Relaxed structures from a DFT study of interstitial F at the P core of the 30° Shockley partial in AlP (F-43m)

They can include metastable forms and reference structures, such as a clean host or a free molecule. Learned potentials proposed many of the starting structures, and made any amorphous part.

The defect in the dipole's cell (Al288FP288, net moment 1 μB), relaxed in r2SCAN:
577
Lattice="20.7067 -18.9869 0.9243 19.6401 18.9869 -0.847 0 0 15.4947" pbc="T T T"
P 12.067 9.078 -0.367
Al 14.318 9.862 -0.252
Al 27.745 9.879 -0.297
P 16.603 5.922 -0.204
P 23.323 5.917 -0.168
Al 18.843 6.704 -0.169
Al 25.549 6.709 -0.216
P 18.819 9.075 -0.182
P 25.522 9.075 -0.222
Al 21.056 9.862 -0.174
P 14.344 12.243 -0.23
Al 16.595 13.027 -0.152
Al 23.293 13.024 -0.163
Al 23.386 3.549 -0.11
P 21.06 12.233 -0.139
P 16.657 15.402 -0.067
P 23.318 15.394 -0.087
Al 14.701 0.399 0.012
Al 18.909 16.206 -0.041
P 12.54 -0.445 0.075
Al 25.943 -2.765 0.221
Al 12.562 -2.816 0.261
P 28.294 -6.708 0.368
P 30.56 -3.479 0.368
Al 10.366 -6.069 0.461
Al 30.54 -5.88 0.459
P 10.401 -3.747 0.476
P 8.106 -6.756 0.583
Al 5.897 -2.779 0.707
Al 32.83 -2.725 0.788
P 5.962 -0.402 0.882
Al 3.798 0.423 0.945
P 39.789 -0.404 1.025
Al 37.571 0.398 1.078
P 32.992 -0.364 1.157
P 4.089 2.784 1.165
Al 6.372 3.543 1.237
P 6.421 5.921 1.324
Al 33.312 3.625 1.416
P 33.353 5.983 1.457
Al 8.683 6.685 1.492
Al 10.942 9.892 1.549
P 9.289 -0.582 1.602
P 11.037 2.706 1.606
P 31.086 2.921 1.574
P 13.218 5.916 1.641
Al 28.885 6.767 1.606
P 28.874 9.123 1.623
Al 13.272 3.54 1.716
P 26.676 5.93 1.712
Al 15.464 6.704 1.72
P 15.45 9.079 1.696
Al 24.408 9.865 1.725
P 17.806 2.763 1.818
P 24.513 2.758 1.831
Al 20.037 3.549 1.834
Al 26.728 3.56 1.774
P 19.971 5.918 1.775
Al 22.204 6.706 1.77
P 22.176 9.075 1.759
Al 17.695 9.864 1.752
P 17.71 12.238 1.786
P 24.406 12.232 1.757
Al 19.952 13.029 1.806
P 29.005 -0.421 1.867
Al 24.644 0.39 1.946
P 20.002 15.402 1.889
Al 22.241 16.208 1.873
P 15.759 -0.399 1.989
P 22.427 -0.407 1.967
Al 11.407 0.366 1.967
Al 17.966 0.396 1.962
P 18.085 -16.215 2.123
Al 20.324 -15.416 2.089
P 20.33 -3.559 2.096
Al 15.857 -2.766 2.119
Al 22.562 -2.774 2.104
P 20.391 -13.044 2.165
Al 22.634 -12.256 2.175
Al 15.942 -12.231 2.224
P 15.945 -9.866 2.248
P 22.656 -9.882 2.199
Al 18.177 -9.082 2.202
Al 24.901 -9.099 2.242
P 18.154 -6.714 2.182
P 24.892 -6.724 2.213
Al 20.387 -5.928 2.166
P 13.644 -3.576 2.215
P 27.094 -3.562 2.192
Al 29.331 -2.741 2.234
Al 31.061 0.647 2.169
Al 13.682 -5.939 2.263
Al 27.136 -5.934 2.282
Al 9.246 -2.869 2.337
P 29.409 -9.909 2.375
Al 11.471 -9.095 2.385
P 11.458 -6.736 2.423
P 31.669 -6.7 2.424
Al 6.993 -5.965 2.533
Al 33.928 -5.941 2.623
P 7.014 -3.604 2.59
P 33.982 -3.564 2.706
Al 7.326 0.383 2.707
Al 36.252 -2.783 2.801
P 2.737 -0.404 2.878
Al 0.53 0.404 2.923
P 36.458 -0.413 2.996
Al 34.244 0.37 3.085
P 7.552 2.724 3.152
P 34.39 2.76 3.313
P 9.819 5.865 3.448
Al 32.241 6.757 3.414
Al 9.838 3.465 3.489
Al 30.031 3.686 3.549
P 29.997 6.032 3.535
P 12.068 9.079 3.507
Al 12.064 6.687 3.557
Al 14.317 9.865 3.623
Al 27.758 9.896 3.574
P 14.339 12.245 3.647
P 14.424 2.759 3.686
P 27.858 2.76 3.697
Al 16.661 3.549 3.737
P 16.601 5.92 3.67
P 23.331 5.921 3.705
Al 18.84 6.704 3.705
Al 25.557 6.719 3.653
P 18.82 9.077 3.69
P 25.533 9.087 3.651
Al 21.058 9.866 3.699
P 21.069 12.239 3.733
Al 16.59 13.027 3.724
Al 23.304 13.034 3.708
Al 27.963 0.374 3.84
P 21.169 2.758 3.781
Al 23.391 3.551 3.761
P 16.644 15.401 3.814
P 23.356 15.409 3.781
Al 18.894 16.203 3.836
P 19.096 -0.401 3.906
P 25.746 -0.408 3.911
Al 14.603 0.395 3.9
Al 21.31 0.39 3.896
P 21.429 -16.209 4.019
Al 23.682 -15.416 4.032
Al 19.205 -2.768 4.025
P 12.405 -0.398 3.975
Al 16.975 -15.418 4.074
P 17.041 -13.043 4.145
P 23.752 -13.042 4.113
Al 19.276 -12.25 4.109
P 19.291 -9.877 4.136
Al 21.53 -9.09 4.133
P 21.514 -6.718 4.112
Al 17.035 -5.928 4.121
Al 23.755 -5.937 4.137
P 16.985 -3.562 4.055
P 23.7 -3.566 4.062
Al 25.937 -2.77 4.099
Al 12.513 -2.747 4.136
Al 26.007 -12.262 4.177
P 26.036 -9.881 4.191
Al 14.831 -9.084 4.197
P 14.81 -6.722 4.186
P 28.299 -6.702 4.24
P 30.573 -3.463 4.231
P 12.605 -9.878 4.288
Al 28.288 -9.094 4.291
Al 10.317 -5.881 4.347
Al 30.544 -5.869 4.328
P 10.27 -3.477 4.379
P 8.108 -6.727 4.456
Al 5.959 -2.781 4.568
Al 32.866 -2.756 4.647
F 9.537 0.019 4.602
P 6.2 -0.411 4.677
Al 3.953 0.392 4.781
Al 31.126 0.647 4.77
P 39.745 -0.407 4.911
Al 37.536 0.399 4.969
P 4.115 2.766 5.028
P 33.191 -0.428 5.054
Al 6.388 3.531 5.086
P 6.43 5.913 5.186
Al 33.341 3.631 5.274
P 33.363 5.988 5.331
Al 8.689 6.679 5.358
Al 10.942 9.893 5.42
P 10.988 2.703 5.483
P 31.134 2.901 5.463
P 13.205 5.891 5.515
Al 28.882 6.771 5.487
P 28.872 9.125 5.499
Al 13.238 3.503 5.595
Al 26.726 3.56 5.619
P 19.969 5.916 5.648
P 26.674 5.931 5.583
Al 15.45 6.691 5.592
Al 22.201 6.702 5.64
P 15.446 9.069 5.568
P 22.171 9.07 5.632
Al 17.691 9.857 5.624
Al 24.403 9.856 5.596
P 24.393 12.221 5.633
Al 10.875 0.316 5.717
P 17.805 2.761 5.69
P 24.511 2.758 5.703
Al 20.035 3.546 5.706
P 17.711 12.232 5.656
Al 19.952 13.027 5.676
Al 22.245 16.211 5.733
P 15.756 -0.404 5.831
P 29.192 -0.355 5.777
Al 17.96 0.394 5.822
Al 24.633 0.389 5.832
P 20.006 15.401 5.754
P 22.418 -0.408 5.856
P 18.077 -16.214 5.996
Al 20.317 -15.413 5.963
P 20.389 -13.041 6.038
Al 22.632 -12.248 6.048
Al 20.387 -5.928 6.043
P 20.329 -3.559 5.978
Al 15.85 -2.769 5.978
Al 22.56 -2.775 5.981
Al 15.95 -12.226 6.097
P 15.947 -9.862 6.127
P 22.658 -9.874 6.072
Al 18.179 -9.079 6.078
Al 24.905 -9.092 6.117
P 18.154 -6.712 6.063
P 24.902 -6.715 6.087
Al 13.683 -5.936 6.123
P 13.639 -3.576 6.055
P 27.122 -3.541 6.062
Al 29.364 -2.703 6.1
P 29.41 -9.913 6.248
Al 11.471 -9.1 6.223
P 11.461 -6.744 6.223
Al 27.148 -5.92 6.154
P 31.666 -6.698 6.297
Al 6.979 -5.984 6.414
Al 33.926 -5.945 6.505
P 6.968 -3.631 6.498
Al 9.179 -2.849 6.45
P 33.975 -3.567 6.599
Al 36.244 -2.779 6.685
P 2.762 -0.397 6.689
Al 0.55 0.404 6.757
Al 7.095 0.395 6.756
P 36.434 -0.407 6.91
Al 34.23 0.428 6.998
P 7.494 2.742 7.046
P 9.133 -0.59 7.242
P 34.401 2.793 7.195
Al 9.803 3.458 7.347
P 9.807 5.86 7.331
Al 32.239 6.768 7.281
Al 30.011 3.639 7.393
P 30.006 5.997 7.404
Al 12.057 6.682 7.425
P 12.065 9.075 7.378
Al 27.743 9.877 7.448
P 16.596 5.914 7.542
Al 25.548 6.706 7.525
P 25.52 9.071 7.524
Al 14.318 9.857 7.495
P 14.346 12.236 7.519
P 14.421 2.742 7.554
P 27.832 2.785 7.567
Al 16.652 3.542 7.605
Al 23.385 3.547 7.633
P 23.322 5.915 7.579
Al 18.835 6.699 7.577
P 18.814 9.07 7.564
Al 21.051 9.858 7.572
P 21.054 12.229 7.608
Al 16.596 13.023 7.596
Al 23.287 13.02 7.581
P 12.403 -0.424 7.681
Al 14.591 0.368 7.734
Al 28.007 0.426 7.666
P 21.161 2.754 7.655
P 16.66 15.398 7.682
P 23.306 15.389 7.66
Al 18.912 16.204 7.708
P 19.061 -0.401 7.787
P 25.794 -0.399 7.77
Al 21.282 0.386 7.774
P 21.435 -16.21 7.884
Al 23.688 -15.417 7.89
P 16.963 -3.555 7.931
P 23.712 -3.56 7.934
Al 19.189 -2.768 7.9
Al 16.992 -15.409 7.954
P 17.047 -13.037 8.021
P 23.755 -13.043 7.978
Al 26.012 -12.272 8.043
Al 19.282 -12.246 7.984
P 19.297 -9.875 8.01
Al 21.535 -9.088 8.007
P 21.521 -6.716 7.985
Al 17.024 -5.922 7.997
Al 23.761 -5.932 8.009
Al 12.537 -2.763 7.992
Al 25.951 -2.766 7.964
P 26.037 -9.889 8.063
Al 14.82 -9.077 8.07
P 14.794 -6.712 8.062
P 28.296 -6.707 8.115
P 30.559 -3.474 8.111
P 12.586 -9.856 8.16
Al 28.287 -9.1 8.163
Al 10.36 -6.064 8.204
Al 30.541 -5.879 8.204
P 10.393 -3.748 8.221
P 8.102 -6.76 8.328
Al 5.883 -2.786 8.447
Al 32.833 -2.755 8.527
P 5.901 -0.407 8.616
Al 3.755 0.428 8.695
P 39.803 -0.407 8.779
Al 37.592 0.398 8.831
P 33.043 -0.383 8.9
P 4.079 2.785 8.913
Al 6.364 3.543 8.974
P 6.418 5.919 9.073
Al 33.345 3.636 9.156
P 33.358 5.989 9.201
Al 8.683 6.676 9.238
P 11.019 2.698 9.339
P 31.107 2.938 9.345
Al 28.881 6.769 9.348
Al 10.942 9.886 9.294
P 13.211 5.909 9.386
P 15.447 9.072 9.445
P 28.871 9.122 9.369
P 9.224 -0.613 9.473
Al 13.256 3.531 9.451
Al 26.718 3.565 9.508
P 19.963 5.912 9.521
P 26.672 5.933 9.458
Al 15.457 6.696 9.465
Al 22.196 6.7 9.514
P 22.169 9.069 9.505
Al 17.692 9.858 9.499
Al 24.401 9.857 9.469
P 17.709 12.233 9.534
P 24.395 12.223 9.502
Al 11.362 0.351 9.64
P 17.791 2.756 9.563
P 24.508 2.758 9.576
Al 20.024 3.542 9.579
Al 19.95 13.025 9.555
P 20 15.398 9.639
Al 22.238 16.205 9.622
P 15.685 -0.399 9.727
P 22.428 -0.408 9.713
P 29.048 -0.408 9.669
Al 17.912 0.389 9.704
Al 24.645 0.391 9.686
Al 31.108 0.651 9.727
Al 20.331 -15.414 9.836
P 20.331 -3.56 9.843
P 18.094 -16.214 9.871
P 20.394 -13.042 9.912
Al 22.638 -12.255 9.921
P 22.659 -9.88 9.947
Al 18.179 -9.08 9.948
P 18.155 -6.713 9.929
Al 20.388 -5.928 9.913
P 13.621 -3.561 9.949
P 27.104 -3.555 9.94
Al 15.837 -2.763 9.864
Al 22.563 -2.775 9.85
Al 15.949 -12.227 9.969
P 15.946 -9.864 9.994
Al 24.905 -9.098 9.989
P 24.897 -6.722 9.961
Al 13.672 -5.929 10.006
Al 27.142 -5.933 10.029
Al 29.348 -2.756 9.991
P 29.408 -9.916 10.125
Al 11.471 -9.102 10.127
Al 9.226 -2.914 10.089
P 11.456 -6.747 10.162
P 31.668 -6.704 10.17
Al 6.981 -5.98 10.276
P 6.992 -3.621 10.335
Al 33.929 -5.95 10.371
Al 7.223 0.386 10.428
P 33.983 -3.57 10.454
Al 36.256 -2.791 10.55
P 2.729 -0.406 10.641
P 36.466 -0.419 10.748
Al 0.526 0.404 10.682
Al 34.272 0.394 10.822
P 7.534 2.716 10.903
P 34.406 2.772 11.06
Al 9.826 3.445 11.215
P 9.817 5.847 11.203
Al 32.245 6.757 11.159
Al 29.999 3.702 11.293
P 29.995 6.039 11.281
Al 12.062 6.68 11.302
P 12.065 9.073 11.254
Al 27.751 9.889 11.319
P 14.402 2.749 11.43
P 27.836 2.775 11.445
P 16.593 5.911 11.418
P 23.324 5.919 11.45
Al 25.549 6.718 11.398
P 18.817 9.071 11.438
P 25.526 9.084 11.397
Al 14.316 9.86 11.371
Al 21.055 9.861 11.447
P 14.338 12.243 11.397
P 21.16 2.755 11.524
Al 16.648 3.538 11.483
Al 23.381 3.55 11.504
Al 18.834 6.697 11.452
P 21.067 12.235 11.481
Al 16.59 13.023 11.473
Al 23.302 13.029 11.455
P 23.355 15.405 11.531
P 19.076 -0.404 11.635
Al 21.293 0.387 11.631
Al 27.931 0.401 11.597
P 16.644 15.398 11.564
Al 18.895 16.201 11.587
P 12.28 -0.411 11.74
P 25.737 -0.411 11.655
Al 14.533 0.384 11.651
P 21.428 -16.209 11.77
Al 16.994 -15.412 11.822
Al 23.68 -15.414 11.781
P 16.976 -3.562 11.795
P 23.702 -3.566 11.809
Al 19.198 -2.771 11.768
Al 25.939 -2.775 11.846
P 17.044 -13.039 11.893
P 23.751 -13.041 11.863
Al 26.005 -12.263 11.925
Al 19.28 -12.248 11.857
P 19.293 -9.876 11.883
P 26.035 -9.882 11.939
Al 14.83 -9.083 11.941
Al 21.532 -9.09 11.88
P 14.806 -6.72 11.926
P 21.515 -6.719 11.858
Al 17.032 -5.928 11.866
Al 23.756 -5.938 11.884
Al 12.496 -2.772 11.882
P 12.604 -9.88 12.034
Al 28.287 -9.099 12.039
P 28.297 -6.706 11.99
P 30.569 -3.48 11.987
Al 10.313 -5.923 12.089
Al 30.544 -5.886 12.079
P 10.268 -3.528 12.115
P 8.096 -6.736 12.202
Al 5.957 -2.793 12.317
Al 32.855 -2.775 12.389
P 6.201 -0.417 12.436
Al 3.949 0.395 12.537
P 39.74 -0.409 12.669
Al 37.533 0.401 12.726
Al 31.085 0.652 12.7
P 33.145 -0.418 12.751
P 4.115 2.766 12.779
Al 6.385 3.536 12.839
P 6.428 5.915 12.937
Al 33.352 3.634 13.022
P 33.359 5.988 13.08
Al 8.688 6.675 13.108
P 10.983 2.68 13.244
P 31.123 2.922 13.194
Al 28.875 6.777 13.235
P 28.869 9.128 13.244
Al 10.942 9.889 13.169
Al 13.245 3.513 13.341
P 13.203 5.895 13.266
P 26.667 5.938 13.33
Al 15.453 6.69 13.341
P 15.445 9.069 13.317
Al 24.403 9.856 13.345
P 17.803 2.759 13.434
P 24.498 2.759 13.447
Al 26.706 3.571 13.374
P 19.968 5.914 13.395
Al 22.2 6.701 13.388
P 22.172 9.07 13.38
Al 17.692 9.857 13.372
P 17.712 12.232 13.405
P 24.395 12.222 13.382
Al 19.954 13.026 13.425
P 29.144 -0.373 13.522
Al 20.034 3.545 13.453
P 20.009 15.401 13.503
Al 22.249 16.21 13.483
P 15.746 -0.406 13.559
P 22.402 -0.411 13.588
Al 17.957 0.392 13.555
Al 24.611 0.391 13.573
P 18.078 -16.214 13.749
Al 20.318 -15.413 13.715
P 20.325 -3.562 13.719
Al 15.854 -2.773 13.723
Al 22.556 -2.777 13.726
P 20.388 -13.041 13.788
Al 15.949 -12.227 13.844
Al 22.631 -12.248 13.798
P 22.657 -9.875 13.821
Al 18.177 -9.081 13.825
P 18.152 -6.714 13.806
P 24.9 -6.716 13.835
Al 20.385 -5.93 13.789
P 13.64 -3.581 13.796
P 27.116 -3.543 13.813
Al 11.239 0.362 13.768
P 15.944 -9.863 13.872
Al 24.904 -9.093 13.866
Al 13.684 -5.946 13.867
Al 27.146 -5.924 13.904
Al 29.362 -2.731 13.862
P 29.41 -9.917 13.996
Al 11.472 -9.108 13.973
P 11.462 -6.754 13.973
P 31.667 -6.703 14.047
Al 6.981 -5.985 14.164
P 6.978 -3.627 14.249
Al 9.203 -2.896 14.17
Al 33.924 -5.939 14.252
P 33.967 -3.557 14.347
Al 36.239 -2.779 14.432
P 2.772 -0.399 14.446
Al 0.555 0.403 14.511
Al 7.119 0.408 14.501
P 36.395 -0.403 14.646
P 9.216 -0.588 14.826
Al 34.183 0.428 14.762
P 7.507 2.749 14.797
P 34.388 2.792 14.946
Al 32.235 6.766 15.037
Al 9.812 3.466 15.12
P 9.813 5.863 15.081
P 30 6.002 15.145
Al 29.993 3.646 15.157
Al 12.061 6.687 15.18
P 14.434 2.756 15.303
P 27.816 2.786 15.306
Al 27.963 0.427 15.424
P 21.164 2.755 15.402
Al 16.669 3.553 15.355
P 19.068 -0.401 15.52
P 25.758 -0.401 15.503
Al 21.287 0.387 15.516
P 21.437 -16.211 15.635
Al 23.69 -15.417 15.643
Al 19.193 -2.769 15.644
Al 16.982 -15.411 15.703
P 23.754 -13.044 15.727
Al 19.277 -12.248 15.733
P 21.517 -6.717 15.732
Al 17.026 -5.927 15.742
P 16.968 -3.559 15.674
P 23.706 -3.562 15.68
P 17.042 -13.039 15.769
Al 26.009 -12.271 15.794
P 19.294 -9.876 15.757
P 26.035 -9.888 15.811
Al 14.82 -9.082 15.818
Al 21.532 -9.089 15.755
P 14.796 -6.717 15.807
Al 23.757 -5.934 15.757
P 12.585 -9.857 15.912
Al 28.285 -9.099 15.91
